reaction Ni(Me-amd)2(g) + 4 H2O2(g) → Ni(s) + 4 CO2(g) + 4 HCN(g) + 11 H2(g), Me-amd: N,N'-dimethylacetamidinate by r2SCAN+rVV10//rev-vdW-DF2 (remark: this method missed its lab check, putting depositions too far uphill) → electronic reaction energy -2.57 eV, reaction free energy with each gas at 1 bar (200 °C) -13.56 eV, reaction free energy with each gas at 1 bar (300 °C) -15.33 eV, reaction free energy with each gas at 1 bar (400 °C) -17.12 eV
reaction 1/8 [Al(N(CH3)2)3]2(g) + Cu(P(CH3)3)Cp(g) + 1/4 H2(g) → Cu(s) + 1/4 Al(N(CH3)2)2Cp(g) + 3/4 CpH(g) + P(CH3)3(g) + 1/4 CH3NCH2(g) by RPBE//rev-vdW-DF2 (remark: this method missed its lab check, putting depositions too far uphill) → electronic reaction energy 0.07 eV, reaction free energy with each gas at 1 bar (200 °C) -0.60 eV, reaction free energy with each gas at 1 bar (300 °C) -0.73 eV, reaction free energy with each gas at 1 bar (400 °C) -0.85 eV